Calculated properties

formula & case & method & bond length from Nb to the ligand's alcohol O [Å] & minimum Nb–O_carboxyl bond distance [Å] & longest Nb–O(carboxyl) bond length [Å] & shortest Nb–O(hydroxide) distance [Å] & maximum Nb–OH bond distance [Å] \\
\hline
aqueous [Nb(C6H6O7)(OH)3] & distorted octahedral, singlet, ligand bound by 1 alcohol O and 2 carboxyl O, protonated at carboxyl O ×2; ligand, in any protonation state: citrate & B3LYP-D4/C-PCM with no outer waters & 1.970 & 2.114 & 2.338 & 1.887 & 1.902 \\